## a shorted capacitor of tetragonal (P4mm) PbZr0.5Ti0.5O3 (001) between TiC(001) electrodes, 17 cation planes thick, ending in (Zr,Ti)O2, ordered alloy, rock-salt TiC strained to fit the film, abrupt single-domain model, at the interface that the polarization points toward
r2SCAN+rVV10 results
remark: not checked against measurements; the electrode is strained by up to 7.7%
areal number density of film Ti to electrode C contacts: 3.1 per nm²
minimum d(Ti–C) across the interface (film Ti, electrode C): 1.99 Å
avg. contact length, film Ti to electrode C: 1.99 Å
areal number density of film Zr to electrode C contacts: 3.1 per nm²
minimum d(Zr–C) across the interface (film Zr, electrode C): 2.19 Å
avg. contact length, film Zr to electrode C: 2.19 Å